Calculated properties

| Compound | Symmetry | Method | N(E) within ~0.4 eV of EF [states/eV per atom] |
|---|---|---|---|
| Au2Cu4Sn3Bi3 | P3m1 | MS-B86bl | 0.412 |